| Crystal | Space group | Case | Method | Remark | Result |
|---|---|---|---|---|---|
| In4NAs3 | P3m1 | P = 6 GPa | PBEsol | - | atomic volume 22.8 Å^3/atom |
| InGaSSe2 | R3m | - | B3PW91 | - | calculated smallest direct gap 1.819 eV |
| RbNaIn2Si2 | P4mm | - | r2SCAN | - | atomic volume 28.7 Å^3/atom |
| copper(II) molybdate-III | - | - | HLE17 | not the ground state | largest local magnetic moment (spin contribution) 0.580 μB |